Calculated properties

With r²SCAN+rVV10, we obtain for ZnIrCl6 (C2) a Fermi-level density of states of 0.59 per eV per atom. With r2SCAN, we obtain for Pt12CuIn3 (P4/mmm) a Fermi-level density of states of 0.96 per eV per atom. With r2SCAN, we obtain for TiCo4Al3 (I4/mmm) a Fermi-level density of states of 0.25 per eV per atom. Calculations on Zr5Sb3O (P63/mcm) with r2SCAN yield a Fermi-level density of states of 0.41 per eV per atom. With r2SCAN, we obtain for Ag4AuF (P4/mmm) a Fermi-level density of states of 0.20 per eV per atom. With r2SCAN, we obtain for Sc3Au2Zn4 (C2/m) a Fermi-level density of states of 0.47 per eV per atom. Calculations on Ba2Pt3IrO12 (C2/m) with r2SCAN yield a Fermi-level density of states of 0.26 per eV per atom. Calculations on SrPd2SiP (I4mm) with r2SCAN yield a Fermi-level density of states of 0.41 per eV per atom. Calculations on CeAgPb (P63mc) with r2SCAN yield a Fermi-level density of states of 0.040 per eV per atom. With r2SCAN, we obtain for Mg2Ag5Al3 (C2/m) a Fermi-level density of states of 0.25 per eV per atom. With r2SCAN, we obtain for LiMgPtSn (F-43m) a Fermi-level density of states of 0.26 per eV per atom. With r2SCAN, we obtain for CeGeOSe2 (P21/m) a Fermi-level density of states of 0.76 per eV per atom.